Simulation summary

CrMn2Ni (Fm-3m); PET-OMat-S (machine-learned potential); minimum optical phonon frequency ω_min at the Γ point (imaginary modes negative): 202.0 cm-1
CuAg5As2S8 (C2); rMS-RPBEl (remark: doubtful: it includes the strain energy of another functional's geometry); formation energy: 0.01 eV per atom
ordered In0.5Ga0.5Te(101) surface (I4/mcm), 7.8 Å film; r2SCAN (remark: doubtful: it includes the strain energy of another functional's geometry); surface energy σ: 0.36 J m⁻²
Pt2Te3 (R-3m); rVV10; N(E) within ~0.4 eV of E_F: 0.374 states/eV per atom
CaSi3 (I4/mmm), Al_Si (site 2 of 2), 1 in 48; r2SCAN; N(E) within ~0.4 eV of E_F: 0.321 states/eV per atom
Ga5N2P2Sb (Cm); MS-B86bl; N(E) within ~0.4 eV of E_F: 0.155 states/eV per atom
ordered AlAs0.5Sb0.5(010) surface (R-3m), 3.8 Å film; BEEF-vdW; work function Φ: 4.80 eV
ZnIn2Se4 (P3m1), sheet, 2 layers; r²SCAN+D3(BJ) (remark: doubtful: the k-mesh, or the interpolation on it, may be too coarse); work function Φ: 6.79 eV
IrPd3Al4 (R3); MS-PBEl; N(E) within ~0.4 eV of E_F: 0.383 states/eV per atom
SnSb3Te6, Se substituting for Te (site 3 of 6) in a sheet, 1 in 12; r²SCAN+D3(BJ)-ATM; N(E) within ~0.4 eV of E_F: 0.344 states/eV per atom
La3MoW2N6 (C2/m); r2SCAN (remark: doubtful: the cell and its end members may not have kept one structure); energy of mixing ΔE_mix (reference states: LaMoN2 and LaWN2, both in space group P4/mmm): -4.954 meV atom⁻¹
CaNb2Ru3 (P4/mmm), Au_Ru (14-fold site), 1 in 12; MS-B86bl; N(E) within ~0.4 eV of E_F: 0.627 states/eV per atom